Simulation summary

## zinc-blende ZnS, point defect N_{S}
DD-RSH-CAM results
distance from the N atom to its nearest neighbour, S (charge +2): 1.68 Å
displacement of the N atom from the lattice site (charge +2): 1.13 Å
distance from the N atom to its nearest neighbour, Zn (charge 0): 2.01 Å
displacement of the N atom from the lattice site (charge 0): 0.11 Å
distance from the N atom to its nearest neighbour, Zn (charge -1): 1.96 Å
displacement of the N atom from the lattice site (charge -1): 0.00 Å